The reaction Mo(NMe2)3* + H2 → MoH(NMe2)2* + HNMe2 (with further changes of bonds) on hydroxylated monoclinic ZrO2(-111), with 4.5 bridging OH per nm², carrying the product of O-H* + Mo(NMe2)4 → O-Mo(NMe2)3* + HNMe2 (1.33 nm² cell) was studied in r2SCAN+rVV10 (remark: the precursor's own reaction is doubtful), where its Bader charge of the reacting Zr atom at the transition state equals 2.66 e, its Bader charge of the reacting Mo atom at the transition state equals 1.91 e and its Bader charge of the reacting N atom at the transition state equals -1.15 e.